First-principles data

Im-3m Li(100) on I4/mmm Mn2Au(001), fit 2 | r²SCAN+rVV10 | W_sep: 2.38 J/m² | minimum interfacial distance: 2.61 Å | contact potential difference (CPD): -1.59 eV